First-principles data

ScRh₂Sb₂ (space group Pmmn), Mössbauer signal from 121Sb nuclei by r²SCAN => site-averaged isomer shift δ_IS (rel. to InSb) 0.80 mm/s
Ra₂BiScO₆ (space group Fm3̄m) by r²SCAN => zz component of the Ra electric-field-gradient tensor in its principal axis system 0.00 ×10²¹ V/m², zz component of the Bi electric-field-gradient tensor in its principal axis system 0.00 ×10²¹ V/m², zz component of the Sc electric-field-gradient tensor in its principal axis system 0.00 ×10²¹ V/m², zz component of the O electric-field-gradient tensor in its principal axis system 9.86 ×10²¹ V/m², quadrupole asymmetry parameter for oxygen 0.00, magnitude of the O quadrupole coupling constant 6.10 MHz
Ti₃SbS₈ (space group R3̄m) by r2SCAN+rVV10 => ratio of absorption cross-section to particle volume for a small sphere suspended in water at wavelengths of 400 to 700 nm 15 μm²/μm³, ratio of absorption cross-section to particle volume for a small sphere suspended in water at wavelengths of 700 to 1350 nm 4.0 μm²/μm³
wurtzite GaAs (space group P63mc) by r2SCAN shifted to the HSE06 gap => ordinary index n_o at 589 nm (E ⊥ c) 3.56, real part of the refractive index for E ∥ c at 589 nm 3.66 [experiment: GaAs (F-43m): refractive index 3.3 (298 K), refractive index 3.6 (at 1-2 THz)]